Calculations on RbCuAuCl6 (P1) with r2SCAN+U+rVV10 yield a net magnetic moment μ of 0.11 Bohr magnetons per atom.
With r2SCAN+U, we obtain for K2InPuCl6 (P2_1/c) a net magnetic moment μ of 0.50 Bohr magnetons per atom.
With DFT-r2SCAN, we obtain for TiNiRhIn (F-43m) a net magnetic moment μ of 0.00 Bohr magnetons per atom.
With r2SCAN+U, we obtain for CaBiCoO5 (P2_1/c) a net magnetic moment μ of 0.00 Bohr magnetons per atom.
With DFT-r2SCAN, we obtain for Ti6FeS2 (P-62m) a net magnetic moment μ of 0.03 Bohr magnetons per atom.
Calculations on Cs3TiTe3 (C2/m) with r2SCAN+rVV10 yield a net magnetic moment μ of 0.00 Bohr magnetons per atom.
Calculations on Cs2LaCeS4 (P-3m1) with r2SCAN+rVV10 yield a net magnetic moment μ of 0.12 Bohr magnetons per atom.
With DFT-r2SCAN, we obtain for YNb4S8 (P6_3/mmc) a net magnetic moment μ of 0.04 Bohr magnetons per atom.